Calculated properties

crystal	case	method	remark	result
Cl-for-Si substitution at the (114)[11̄0] symmetric tilt grain boundary in WSi₂ with the C11b structure	substituted for the most compressed Si atom, one solute atom per 0.82 nm² of grain boundary	r²SCAN	not checked against measurements; the solute relaxes over 1 Å off that site	segregation energy from a substitutional site in bulk WSi2 (negative if bound) -0.43 eV
W substituting for Si at the coincidence interface of tetragonal WSi2(110) with N-terminated TiN(111)	one antisite atom per 0.71 nm², matched at 4:9 surface cells, rotated by 0.2°, TiN strained by 1.2% and 0.4%	RPBE	not checked against measurements; an idealized interface, with no sites tried inside the TiN	segregation energy from a substitutional site in bulk WSi2 (negative if bound) (most stable site) -2.91 eV